Q: What does LAK on r2SCAN geometries give for an In atom (bonded to 5 O; 3.56 Å from the defect) at interstitial H (charge -1; as H on metal; nearest metals Ga at 1.6 Å, Zn at 2.4 Å, Ga at 3.3 Å, Zn at 3.4 Å and Zn at 3.5 Å) in amorphous InGaZnO4 with a low mass density of 4.75 g cm⁻³ (remark: such values missed their lab check, which had only other elements; a learned potential made the glass; usually not the lowest form at this charge)?
A: The quadrupole coupling constant C_Q of ¹¹⁵In is 334 MHz.